layered LCO [R-3m], biaxially strained by -3% in the (10-10) plane; WC (remark: doubtful); mh* (harmonic average over directions): 3.643 m₀
zinc blende ZnTe, -1.5% biaxial strain in (110), no Poisson relaxation; RPBE; mh* (harmonic average over directions): 0.216 m₀; vs lab value: unstrained ZnTe (zinc blende, F-43m): hole mass 0.6 m_e (single value)